| crystal | symmetry | system | theory | surface energy [J m⁻²] |
|---|---|---|---|---|
| copper(I) perrhenate (CuReO₄) | No. 14 | (001) surface plane | r2SCAN+U | 0.12 |